Calculated properties

compound & system & theory & remark & result \\
\hline
bare Si(100) p(2×2) surface with tilted dimers & O atom (bonded to C, and to Si of the surface) of intact adsorbed acetic acid, surface coverage 0.85 nm⁻² & PBEsol ΔSCF on r2SCAN+rVV10 geometries & - & O 1s XPS peak position on a binding-energy scale zeroed at the adsorbate-free surface's vacuum level and calibrated with one measured line 536.22 eV \\
monoclinic zirconia & aluminum substitutional on zirconium, charge +1, spin 1, about C1 symmetry, nucleus: Zr with 7 O at 2.03 to 2.28 Å, 2.28 Å from the atom with the most spin & r2SCAN on HSE06 geometries & a lower, rearranged state exists; the isotropic part lacks core polarization; in a test radical the isotropic part was over 25% off the all-electron value & b(⁹¹Zr) (axial hf coupling, A∥ = a + 2b) 0.55 MHz \\
CH$_2$-bridged OSG (SiCOH) with CH$_2$ at 25% of the bridging sites (modeled as Si$_{32}$C$_{16}$O$_{48}$H$_{32}$) & reaction Si-O + NH3 → Si-NH2 + H-O of one molecule with one Si-O bond, at one typical 1.62 Å bond of the attacked SiO4 unit, leaving O shared by 2 Si with a bond angle of 136°, transition-state values & r2SCAN+rVV10 & the glass is a bond-switching model & imaginary vibrational frequency with the remaining glass atoms frozen 709 cm-1; interatomic distance from the attacked Si center to the leaving-group O 2.03 Å; distance of the molecule's nitrogen atom from the attacked silicon atom 1.86 Å; separation between the incoming molecule's N and the transferred H 1.35 Å; distance between the leaving O and the transferred H 1.14 Å \\
splitting of adsorbed CHNH$_2$ into adsorbed CNH$_2$ and one hydrogen adatom on the silicon-terminated (210) face of HfSi (axis lengths b < c < a) & - & harmonic transition-state theory on rev-vdW-DF2 & this method missed its lab check on barriers & log10 of the rate constant of the forward reaction in s⁻¹ at 200 °C 2.8; log10 of the rate constant of the forward reaction in s⁻¹ at 300 °C 4.7; log10 of the rate constant of the forward reaction in s⁻¹ at 400 °C 5.9; log10 of the reverse rate constant in s⁻¹ at 300 °C, per site at unit coverages 7.6 \\